{"formula": "Sc6GeTe3S2", "sg": "C2", "xc": "DFT-PBEsol", "bulk modulus B [GPa]": 79}
{"formula": "ZrTi₂PdSi₄", "sg": "Pm, No. 6", "xc": "SevenNet-0 (machine-learned potential)", "bulk modulus B [GPa]": 127}
{"formula": "CsNa₂Bi", "sg": "Pmmn, No. 59", "xc": "DFT-PBEsol", "bulk modulus B [GPa]": 11}
{"formula": "La4RuAu3", "sg": "Pmm2", "xc": "DFT (r2SCAN)", "bulk modulus B [GPa]": 69}
{"formula": "CaAuSb", "sg": "P6₃mc, No. 186", "xc": "PET-MAD-S 1.6 (machine-learned potential)", "bulk modulus B [GPa]": 49}
{"formula": "LiAgCu₁₆", "sg": "C2/m, No. 12", "xc": "DFT-PBEsol", "bulk modulus B [GPa]": 149}
{"formula": "Zr₃Ti₂Ag", "sg": "P4/mmm, No. 123", "xc": "DFT-PBEsol", "bulk modulus B [GPa]": 108}
{"formula": "TaWMo4", "sg": "Cmmm", "xc": "EAM (force field)", "bulk modulus B [GPa]": 268}
{"formula": "Fe₂Co₃Pd₂", "sg": "C2/m, No. 12", "xc": "EAM (force field)", "bulk modulus B [GPa]": 168}
{"formula": "V₅Cr", "sg": "P6₃/mmc, No. 194", "xc": "DFT-PBEsol", "bulk modulus B [GPa]": 204}
{"formula": "Ga₆P₅As", "sg": "C2, No. 5", "xc": "PET-OMAD-S (machine-learned potential)", "bulk modulus B [GPa]": 75}
{"formula": "CaMgY2", "sg": "P4/mmm", "xc": "MACE-MPA-0 (machine-learned potential)", "bulk modulus B [GPa]": 34}
{"formula": "Sc3Ag2Ga4", "sg": "C2/m", "xc": "SevenNet-l3i5 (machine-learned potential)", "bulk modulus B [GPa]": 80}
{"formula": "Hf₂ZrNi₄Si₄", "sg": "Immm, No. 71", "xc": "DFT-PBEsol", "bulk modulus B [GPa]": 189}
{"formula": "HfZr₂Ti₂N₅", "sg": "Immm, No. 71", "xc": "DFT-PBEsol", "bulk modulus B [GPa]": 276}
{"formula": "Rb₂K₂LiAgAs₂", "sg": "P-1, No. 2", "xc": "MACE-MPA-0 (machine-learned potential)", "bulk modulus B [GPa]": 18}
{"formula": "Mg₃Y₃Au₂Cu", "sg": "P-62m, No. 189", "xc": "PET-OMAD-S (machine-learned potential)", "bulk modulus B [GPa]": 68}
{"formula": "Pt₅Ni₄", "sg": "I4/mmm, No. 139", "xc": "MEAM (force field)", "bulk modulus B [GPa]": 239}
{"formula": "Sc2Co3RhSn2", "sg": "Fmmm", "xc": "hybrid DFT (HSE06)", "bulk modulus B [GPa]": 106}
{"formula": "V2TaNb2C5", "sg": "C2/m", "xc": "PET-OMat-S (machine-learned potential)", "bulk modulus B [GPa]": 271}
{"formula": "CoNiAgAl₃", "sg": "I4/mmm, No. 139", "xc": "MACE-MPA-0 (machine-learned potential)", "bulk modulus B [GPa]": 135}
{"formula": "V₃WRu₂", "sg": "Cmmm, No. 65", "xc": "DFT-PBEsol", "bulk modulus B [GPa]": 273}
{"formula": "CsK2Br3", "sg": "I4/mmm", "xc": "PET-OMat-S (machine-learned potential)", "bulk modulus B [GPa]": 12}
{"formula": "NbRuC", "sg": "P4/nmm, No. 129", "xc": "DFT (r2SCAN)", "bulk modulus B [GPa]": 288}
{"formula": "Zr6SiGe5", "sg": "C2", "xc": "PET-OMAD-S (machine-learned potential)", "bulk modulus B [GPa]": 126}
{"formula": "VAs₄", "sg": "C2/c, No. 15", "xc": "SevenNet-0 (machine-learned potential)", "bulk modulus B [GPa]": 73}
{"formula": "Ag₂CdSiS₃Te", "sg": "Cm, No. 8", "xc": "DFT-PBEsol", "bulk modulus B [GPa]": 55}
{"formula": "CsReCl₆", "sg": "R-3, No. 148", "xc": "DFT-PBEsol", "bulk modulus B [GPa]": 11}
{"formula": "Cd₂OSe", "sg": "I-42d, No. 122", "xc": "DFT-PBEsol", "bulk modulus B [GPa]": 74}
{"formula": "NiPS", "sg": "P2₁/c, No. 14", "xc": "DFT-PBEsol", "bulk modulus B [GPa]": 140}
{"formula": "CaMg₅InGa", "sg": "C2/c, No. 15", "xc": "DFT-PBEsol", "bulk modulus B [GPa]": 39}
{"formula": "KIBr₂", "sg": "R-3m, No. 166", "xc": "SevenNet-0 (machine-learned potential)", "bulk modulus B [GPa]": 5}